Simulation summary

Crystal  Space group  System  Theory  Remark  Result
otherwise clean Si(001) 2×1 surface with one Ga atom in the nearest equivalent outermost-layer site not bonded to the site  -  reaction H* + H* → H2(g) (recombinative desorption) at the two atoms of one dimer (Si-H and Si-H), surface cell area 2.36 nm²  transition-state theory on HSE06-D3(BJ)//r2SCAN+rVV10  r2SCAN+rVV10 missed its lab check on barriers  log10(k/s⁻¹) at 400 °C -4.9; log10(k/s⁻¹) at 600 °C -0.7; log10(k/s⁻¹) at 800 °C 1.9; log10(k/s⁻¹) at 1000 °C 3.8
C14 LaOs2  -  cell and coordinates from the r²SCAN meta-GGA  LAK  -  G/A (ballistic) across (0001) 0.488 ×10¹⁵ S/m²; G/A (ballistic) across (10-10) 0.605 ×10¹⁵ S/m²; G/A (ballistic) across (11-20) 0.615 ×10¹⁵ S/m²; G/A (ballistic) across (10-11) 0.615 ×10¹⁵ S/m²
aqueous equilibrium [Sc(H2O)7]³⁺ + C2H4O7P2⁴⁻ ⇌ [Sc(C2H5O7P2)(OH)(H2O)3]⁻ + 3 H2O  -  ligand, in any protonation state: 1-hydroxyethane-1,1-diphosphonate  r2SCAN-D4/SMD//B3LYP-D4 with 12 explicit outer waters  the same calculation in ωB97M-V/SMD missed its lab check; the method's mean absolute error on like measurements is 1.9 log units  decadic logarithm of the complexation constant at 25 °C 23.0
gas-phase abstraction Ru(PhEt)(chd) + H → Ru(cyclo[C(CH2CH2)CHCHCHCHCH])(chd) + H2  -  PhEt: ethylbenzene, chd: 1,3-cyclohexadiene  ωB97M-V//ωB97X-D3(BJ)  this method missed its lab check on transition metals' reaction enthalpies  molar reaction enthalpy Δ_rH at T = 298 K -8.9 kJ mol⁻¹; ΔG_rxn (100 °C, 1 bar) -17.0 kJ mol⁻¹; ΔG_rxn (200 °C, 1 bar) -19.8 kJ mol⁻¹; ΔG_rxn (300 °C, 1 bar) -22.8 kJ mol⁻¹; ΔG_rxn (400 °C, 1 bar) -26.0 kJ mol⁻¹
Ru(0001) with its terrace covered by 1.0 Cl per nm²  -  etch step *RuOCl + *Cl → RuOCl2(g) (the Ru is an adatom, and takes Cl from the terrace), surface unit cell of 1.01 nm²  RPBE//r2SCAN+rVV10  not checked against measurements; its electronic state is in doubt  E_rxn to the adsorbed product state 0.69 eV
amorphous Si3N4 with surface densities of 4.3 NH2 and 4.3 NH per nm²  -  RuO4 adsorbed on a full inhibitor layer of acetylacetone (enol) (bound by Hacac + NH2* → C5H7O2* + NH3; 3.4 per nm²), less one molecule per cell,, 1.16 nm² slab cell, gas phase at 10 Pa  transition-state theory on r2SCAN+rVV10  not checked against measurements; one patch of a glass that a learned potential made; the slab has a lower form; with estimated vibrations  log10 of the fractional coverage of physisorbed or chemisorbed intact molecules in equilibrium with the gas at 250 °C, not counting reactions -6.2
gas-phase dissociation GeH2(NHMe2)⁺ → GeH2 + HNMe2⁺  -  -  ωB97M-V//ωB97X-D3(BJ)  not checked against measurements  dissociation energy (T = 0 K) 2.26 eV
zinc blende Si0.5Ge0.5  -  native Si interstitial, ordered alloy, total magnetic moment 1 μB for q = +1 and 0 μB for q = 0  DFT-r2SCAN  one charge is never the lowest (negative U); one charge would lose its carrier to a band; this method missed its lab check  (0/+) CTL above the VBM -0.03 eV; (0/+) CTL below the CBM 0.80 eV
bare RuAl(110)  -  surface Ru atom (bonded to 6 Al and 4 Ru, and to Cl of the adsorbate; 0.1 Å above the adsorbate-free surface's top heavy atom; one of 2 alike) beside adsorbed atomic Cl, coverage 1.00 per nm²  r2SCAN ΔSCF on r2SCAN+rVV10 geometries  its lab check passed, but had no case like this  binding energy offset of the ruthenium 3d5/2 photoemission peak from the substrate's own peak -0.01 eV; initial-state contribution to the substrate-referenced ruthenium 3d5/2 binding-energy shift 0.14 eV; final-state (screening) contribution to the Ru 3d5/2 binding energy shift from the substrate line -0.15 eV
amorphous SiO2  -  reaction Si-O + HBr → Si-Br + H-O of one molecule with one Si-O bond, at one 1.64 Å bond picked for a low transition state, with the attacked Si bonded to 4 O, and the leaving O to 2 Si at an angle of 128° to the bond  transition-state theory on r2SCAN+rVV10  not checked against measurements; a learned potential made the glass; may be several orders of magnitude too high; rough, as the saddle's unstable mode wasn't resolved; no tunnelling or back reaction  log10(k/s⁻¹) at 25 °C, with the molecule already next to the bond -4.4; lg r at 25 °C (reaction frequency r per bond in s⁻¹, gas uptake equilibrated at 1 bar) -6.3
nitrogen dangling bond with two Ga and one Al back-bond neighbors near the interface between Al2O3 and Al0.25Ga0.75N(0001)  -  1.1 Å into the Al0.25Ga0.75N from interface 2, the N face, (000-1), of Al0.25Ga0.75N against Al2O3, total charge 0, reaction: N• + H2 → N-H + H  DFT-r2SCAN  one path at one site in one model; a doubtful saddle; no saddle lies above both ends; not checked against measurements  activation energy of the reverse reaction 0.53 eV
gaseous TaBr5  -  10 Pa in N2 diluent (100 Pa)  unimolecular rate theory on PBE0-D3(BJ)  the same calculation in ωB97M-V missed its lab check on main-group rates  log10 of the upper limit to the total single-step unimolecular decomposition rate in s⁻¹ at 100 °C -21.1; log10 of the upper limit to the total single-step unimolecular decomposition rate in s⁻¹ at 200 °C -13.0; log10 of the upper limit to the total single-step unimolecular decomposition rate in s⁻¹ at 300 °C -7.9; log10 of the upper limit to the total single-step unimolecular decomposition rate in s⁻¹ at 400 °C -4.4; minimum possible temperature for the overall single-step unimolecular decomposition rate to reach 0.01 s⁻¹ 500 °C
amorphous gallium-zinc oxide (1:2 Ga:Zn)  -  O atom (bonded to 4 Zn; 2.13 Å from the defect) at an O vacancy holding one H (charge -1; as H on metal; the missing O was bonded to 4 Zn; nearest metals Zn at 1.6 Å, Zn at 1.8 Å, Zn at 1.9 Å, Zn at 2.1 Å and Zn at 2.9 Å)  DFT-r2SCAN  not checked against measurements; a learned potential made the glass; it may ionize in a larger cell; metals trap two of the electrons, and in HSE06 such forms are almost never as stable as charge +1; without the cell's charged background, about 0.2 eV higher per unit of positive charge; with the core hole its sign may differ  O 1s binding energy shift without final-state effects, relative to the O average in the defect-free film -0.25 eV; O 1s binding energy shift without final-state effects, relative to the same atom in the absence of the defect -0.29 eV
the gas-phase reaction ZnMe2 + H2S → ZnMe(SH) + CH4  -  -  PBE0-D3(BJ)  -  imaginary frequency of the transition state (absolute value) 1158 cm^-1; R_TS(S-H) for bond breaking 1.629 Å; R_TS(Zn-C) for bond breaking 2.098 Å; C···H separation in the TS structure for the nascent bond 1.531 Å; Zn···S separation in the TS structure for the nascent bond 2.515 Å
half-Heusler MgNiSb  F-43m  -  r2SCAN + Boltzmann transport  this method missed its lab check  resistivity due to electron-phonon scattering at 295 K 8.57 μΩ cm; resistivity due to electron-phonon scattering at 373 K 11.1 μΩ cm; resistivity due to electron-phonon scattering at 673 K 20.2 μΩ cm
gaseous SiHF2Br  -  name: bromodifluorosilane  ωB97X-D3(BJ)  -  ZPE 0.444 eV; lowest harmonic vibrational wavenumber 200 cm^-1; highest harmonic frequency 2357 cm^-1
dissociation of an isolated InClBr molecule into InBr and Cl⁻ upon capture of a free electron  -  -  ωB97M-V//ωB97X-D3(BJ)  not checked against measurements  thermochemical threshold E_th(0 K) -1.65 eV
alpha-phase Al2O3 with a clean exposed (0001) plane  -  ordered monolayer of the phosphonic acid C12H24F3O3P (R-PO(OH)2 → RPO3H* + H*, R = 12,12,12-trifluorododecyl, H* on a surface anion), coverage 3.41 molecules nm⁻², 2 per surface cell  BEEF-vdW on rev-vdW-DF2 geometries  this kind of calculation missed its lab check; such changes were mostly too negative; protons moved, so the layer isn't quite the equation's product; includes a rearrangement of the surface  surface-dipole contribution to the work function change on coating (vacuum-level step, no band bending) 0.27 eV
(2×1) Si(100) with one hydrogen atom chemisorbed on each atom of the surface dimers  -  etch step (*Si)2(*SiH)SiH + HCl(g) → (*Si)2SiHCl + *SiH2 (HCl breaking the Si-Si dimer bond; doped with As; As in place of a subsurface Si, two bonds from the site), 1.18 nm² supercell  r2SCAN+rVV10  a state is metallic, and so sensitive to the k-mesh  ΔE_ZPE, adsorbed reactant to TS -0.13 eV; change in zero-point energy from the separated reactants to the transition state -0.11 eV; zero-point contribution to the adsorption energy of the reactant 0.02 eV
V_O at the 180° (110) domain wall in orthorhombic Pca2_1 HfO2  -  with the tetragonal pattern reversed and the polar layers in register, charge 0, defect at (0.25, 0.75, 0.25) of the non-polar parent's cell, 3-fold O site, one defect per 73 Å² of wall  HSE06 on r2SCAN+rVV10 geometries  not checked against measurements  defect–wall interaction energy, with attraction counted as positive 0.321 eV; absolute energy difference between the two domains 0.003 eV
O-site F dopant in a-InGaZnO4 (3 K/ps quench)  -  site bonds in the undoped host: Ga–O 1.87 Å, Zn–O 2.06 Å, In–O 2.12 Å, E_F = E_VBM + E_g, atomic references ½F2 and ½O2  HISS  a learned potential made the glass; not checked against measurements; one site in one model; includes a lasting rearrangement of the glass  E_f (q = +1) -0.92 eV
non-crystalline Al2O3 layer over a non-crystalline InGaZn4O7 underlayer  -  Al atom (bonded to 4 O at 1.79 to 2.08 Å and 1 H at 1.79 Å; bonded to the added H; 0.3 Å into the amorphous InGaZn4O7 from the interface) at an O vacancy with added 2 H (charge +2; 1.2 Å into the amorphous Al2O3 from the interface) in a stack  r2SCAN ΔSCF on HSE06 geometries  atoms' shifts narrowly missed their lab check; one small model of the interface; includes a wider rearrangement of the stack; the frozen core made Al's shifts 12% off in test molecules; includes this model's interface dipole  core-level shift (CLS) of Al 2p from its mean binding energy inside the pristine (defect-free) amorphous Al2O3 0.78 eV
zinc telluride  -  substitutional Ti on the Zn site, at the chemical-potential limit giving the lowest formation energy, Δμ(Ti) = -0.75 eV, Δμ(Zn) = -0.08 eV (elemental references)  r2SCAN+rVV10 with HSE06 band edges  not checked against measurements  E_f(q = +2, E_F = E_VBM) 0.10 eV; E_f(q = +1, E_F = E_VBM) 0.28 eV; E_f(q = 0, E_F = E_VBM) 1.07 eV; E_f(q = -1, E_F = E_VBM) 3.39 eV; E_form (E_F at midgap) 1.07 eV
hydrogen abstraction from CH3CH2OH* by hfac* yielding CH3CH2O* and Hhfac* on the (111) face of rhodium  -  Hhfac: hexafluoroacetylacetone (enol), hfac: hexafluoroacetylacetonate  harmonic transition-state theory on r2SCAN+rVV10//rev-vdW-DF2  the same calculation in rev-vdW-DF2 missed its lab check on barriers; the slab's lower magnetic state isn't used  common logarithm of the rate constant of the back reaction in s⁻¹ per site, at 300 °C and unit coverages 10.2
B- and P-doped silica glass with B:P:Si = 3:2:14 (simulated as Si28B6P4O75)  -  reaction B-O + H2 → B-H + H-O of one molecule with one B-O bond, for cleavage of one 1.36 Å bond chosen for its low final-state energy, with attack on B bound to 3 O and the leaving O bridging 1 B and 1 Si at 149°  rev-vdW-DF2 on r2SCAN+rVV10 geometries  not checked against measurements; the glass is a bond-switching model  energy of the pre-reaction complex relative to the gas-phase molecule and the bare glass -0.09 eV
an isolated pair of neutral Si and Hf atoms  -  lowest electronic state found, head-on collision, by centre-of-mass energy  scalar-relativistic MP2  not checked against measurements; lacks spin-orbit coupling, which matters here; less sure, as one determinant describes the pair poorly  r_min at 1 eV 1.798 Å; r_min at 3 eV 1.711 Å; r_min at 10 eV 1.531 Å
formation of TiI3* and HI* from TiI4* and H* on Al-terminated γ-TiAl(110)  -  -  rev-vdW-DF2  this method puts whole depositions too far uphill; an adsorbed state has a lower form, perhaps behind a barrier  reaction energy relative to isolated adsorbed species, without coadsorbate interactions 0.27 eV
F interstitial in 5:1:6 (In:Ga:Zn) amorphous In-Ga-Zn oxide  -  at a site where it rests at charge -1 as a fluoride ion, with F bonded to Ga at 1.89 Å, Zn at 2.04 Å, In at 2.51 Å, Fermi level at the conduction band minimum, against ½F2  HSE06 (relaxed in HSE06)  a learned potential made the glass; not checked against measurements; one site in one model  E_f (q = -1) -2.24 eV
decomposition of chemisorbed or physisorbed CH3C(NH)NH2 to surface-bound CH3C(N)NH2 and H on Al/Co-terminated CoAl(110)  -  -  r2SCAN+rVV10//rev-vdW-DF2  the same calculation in rev-vdW-DF2 missed its lab check; the slab's lower magnetic state isn't used  intrinsic activation energy of the surface step, from the adsorbed reactant 0.60 eV; transition-state energy referenced to the vapour-phase reactant -1.53 eV
amorphous WO3 with 4.1 OH per nm² (a model of tungsten's native oxide) versus methylated amorphous SiO2 (a model of SiOCH), with 2.8 Si-CH3 and 1.4 OH per nm²  -  initial uptake of bis(ethylcyclopentadienyl)ruthenium with no inhibitor, precursor partial pressure 10 Pa  transition-state theory on optB88-vdW//r2SCAN+rVV10 (no better than guessing on published processes)  r2SCAN+rVV10 missed its lab check on sticking probabilities; first steps on ideal surfaces, not a film's selectivity; one patch of a glass that a learned potential made; the limits are for a further step that takes 1 s or no time; the slab may have a lower form; this approach missed its lab check on selectivity; uptake on SiOCH may be too high; uptake on oxidised W may be too low  lower limit of log10 of the uptake rate on oxidised W over that on SiOCH at 150 °C 7.3; log10 of the oxidized-W/SiOCH uptake rate ratio, upper limit, at 150 °C 18.1
the reaction CH3CH2CH2CH* → CH3CH2CH2C* + H* on Si-terminated NbSi2(10-12)  -  -  r2SCAN+rVV10//rev-vdW-DF2  the same calculation in rev-vdW-DF2 missed its lab check  intrinsic activation energy of the surface step, from the adsorbed reactant 0.58 eV
CH3N on the Si-terminated PtSi(011) surface (axes b < a < c)  -  -  rev-vdW-DF2  this method missed its lab check; the surface itself rearranges  formation energy referenced to gas-phase CH4, NH3 and H2 1.00 eV